When a neutral Y vacancy (site 2 of 2) in Y8Si5As [I-4] (28-atom cell) is calculated with DFT-PBEsol, the DOS near E_F (about ±0.4 eV) is 0.473 states/eV per atom.
When the neutral V_Mg defect in MgTiZn2 [P4/mmm, No. 123] (32-atom supercell) is calculated with HSEsol, the DOS near E_F (about ±0.4 eV) is 0.402 states/eV per atom.
When the neutral O_i defect in LaZn5Ga7 [C2, No. 5] (26-atom supercell) is calculated with DFT-PBEsol, the DOS near E_F (about ±0.4 eV) is 0.360 states/eV per atom.
We ran r2SCAN+D3(BJ)-ATM on AlB2-type ScB2 [P6/mmm, No. 191] and found that its DOS near E_F (about ±0.4 eV) is 0.272 states/eV per atom.